crystal & symmetry & system & theory & remark & result \\
\hline
amorphous In-Ga-Zn oxide (In:Ga:Zn = 2:1:1) & - & In atom (bonded to 6 O; 2.87 Å from the defect) at an O vacancy holding one H (charge -1; as H on metal; the missing O was bonded to 1 In, 2 Ga and 1 Zn; nearest metals Ga at 1.6 Å, Ga at 1.6 Å, Zn at 2.1 Å, In at 2.1 Å and In at 3.7 Å) & HSE06 on r²SCAN geometries & such values missed their lab check, which had only other elements; a learned potential made the glass; it may ionize in a larger cell; metals trap two of the electrons, and in HSE06 such forms are almost never as stable as charge +1 & ¹¹⁵In NQCC (C_Q) -218 MHz \\
CH3C(CH2)CH3 adsorbed on Ni(111) & - & - & rev-vdW-DF2 & - & ΔZPE of adsorption -0.03 eV; q$_{Bader}$(ads) -0.20 e; Δφ on adsorption at 0.85 nm² per adsorbate -0.98 eV; highest harmonic vibrational frequency of the adsorbate 2985 cm-1 \\
a-In–Ga–Zn–O with cation ratio In:Ga:Zn = 3:1:1 & - & O atom (bonded to 3 In and 1 Ga; 2.49 Å from the defect) at an O vacancy holding two H (charge 0; as two H on metals; the missing O was bonded to 3 In and 1 Zn; nearest metals In at 2.1 Å, In at 2.1 Å, Zn at 2.3 Å, In at 2.5 Å and Zn at 2.9 Å) & HSE06 on r²SCAN geometries & such values missed their lab check; a learned potential made the glass & ¹⁷O NMR quadrupolar coupling parameter C_Q 1.98 MHz \\
Ni$_{2}$AuSn$_{4}$ & No. 166 & - & RPBE + Boltzmann transport & the same calculation in r2SCAN missed its lab check & a-axis phonon-limited resistivity at 373 K 13.9 μΩ cm; c-axis phonon-limited resistivity at 373 K 29.3 μΩ cm; orientationally averaged phonon-limited resistivity at 373 K 16.8 μΩ cm \\